DFT results

Compound & Space group & Case & Method & Remark & Result \\
\hline
Au2CuAsO4 & P1 & - & DFT (PBEsol) & - & lattice constant a 4.905 angstrom; lattice parameter b 5.385 angstrom; density ρ 8.558 g cm⁻³; average nearest-neighbor distance 1.836 angstrom \\
Al$_{2}$NiIr$_{2}$CrTi$_{2}$ & P-4m2 & - & BEEF-vdW & - & enthalpy of formation -0.74 eV atom⁻¹ \\
GaIn$_{7}$Sb$_{5}$As$_{3}$ & P3m1 & P = 2 GPa & DFT (PBEsol) & - & V/N 30.3 A^3/atom \\
C$_{38}$H$_{40}$Cl$_{6}$N$_{6}$O$_{2}$S$_{2}$ & P-1 & P = 0.5 GPa & rVV10 & doubtful & effective mass of electrons 1.05 m_e \\
KBrCl$_{6}$ & C2/m & - & optB86b-vdW & doubtful & effective mass of electrons 0.72 m_e \\
Cu$_{2}$CaSiSe$_{3}$Te & Ama2 & - & r2SCAN meta-GGA & - & effective mass of electrons 0.21 m_e \\
Ni$_{2}$GeS$_{4}$ & Fd-3m & -1.5% (001) biaxial strain & HSE06 hybrid DFT & doubtful: the cells may differ in a second way, such as a distortion that only some of them made, so their differences needn't come from the stated change & energy relative to the unstrained structure -94.33 meV/atom; average in-plane stress (σ$_{xx}$ + σ$_{yy}$)/2 (tensile > 0) 10.05 GPa \\
MoCa$_{2}$O$_{4}$ & I4/mmm & - & r2SCAN+rVV10 & doubtful: it includes the strain energy of another functional's geometry & enthalpy of formation -2.77 eV atom⁻¹ \\
cobalt pernitride (CoN$_{2}$) & P2$_{1}$/c & using the IrN$_{2}$ cell parameters & PBEsol+DMFT & - & largest lasting magnetic moment of any d shell in the paramagnetic regime 0.508 μB; largest equal-time local magnetic moment of any d shell 1.518 μB; mass enhancement m*/m 1.772 \\
Hf4ZrS6Se4 & P3m1 & - & PET-OMat-S+D3(BJ) (machine-learned potential) & without LO-TO splitting & top zone-centre optical mode 334 cm-1 \\
DyAgCu4 & F-43m & -2% biaxial strain in the (111) plane & DFT (PBEsol) & doubtful: the reference from which the result counts may be unsound & energy relative to the unstrained structure -13.30 meV/atom \\
SnCdPb$_{2}$Se$_{2}$S$_{2}$ & Pm & - & DFT (PBEsol) & - & V/N 24.9 A^3/atom \\
mercury tungstate (HgWO$_{4}$) & I4$_{1}$/a & - & BEEF-vdW & - & effective mass of electrons 0.61 m_e \\
CoPd3In2 & Cm & on the lattice of CoCu3In2 & HSE06 hybrid DFT & - & calculated energy band gap 0.00 eV \\
PdNiCo$_{2}$Hf$_{4}$ & Pmm2 & - & GAM & doubtful: it includes the strain energy of another functional's geometry & enthalpy of formation -0.21 eV atom⁻¹ \\
Pb$_{2}$ZnPt$_{2}$ & P-3m1 & - & HSE06 hybrid DFT & - & calculated energy band gap 0.00 eV \\